Calculated properties

## TcW<sub>18</sub>Zn<sub>17</sub>N<sub>36</sub>(111) surface [Cm, #8]
r²SCAN results
remark: perhaps lowered by a distortion
E<sub>surf</sub>: 2.07 J m⁻²